First-principles data

Crystal & Symmetry & Case & Functional & Remark & Surface energy [J/m^2] \\
\hline
Se3Si2Te(1 0 -1) surface & #5 & - & r²SCAN+rVV10 & - & 0.63 \\
As2CaO6(10-11) surface & #162 & - & r²SCAN & - & 0.86 \\
C4SrW4(1 3 0) surface & #87 & - & r²SCAN & - & 2.01 \\
perovskite manganese(II) titanate(1 2 0) surface & - & - & r²SCAN+U & - & 1.18 \\
O20SbV7(0 0 1) surface & #1 & - & r²SCAN+rVV10 & may be polar & 1.00 \\
Hf6N2O(0001) surface & #162 & - & r²SCAN & - & 2.08 \\
Cs2Li2O4Sn(0 1 0) surface & #2 & - & r²SCAN & - & 0.32 \\
KGeNbO5 & P21/c & (10-1) surface & r²SCAN & - & 0.80 \\
AcSn3(1 1 0) surface & #221 & - & DFT-LDA & - & 0.79 \\
CoFe4Ge2(11-20) surface & #166 & - & r²SCAN & - & 1.51 \\
PtZn4(0 1 0) surface & #8 & - & r²SCAN & - & 1.13 \\
Cl3MgNa(0 1 0) surface & #62 & another cut & r²SCAN & - & 0.38 \\